CdHgZn2TeSe3 (Pm); HSE06 (remark: doubtful: it includes the strain energy of another functional's geometry); energy relative to the composition-weighted average of CdHgZn$_2$Te$_4$ and CdHgZn$_2$Se$_4$ in their Pm forms: 22.64 meV atom⁻¹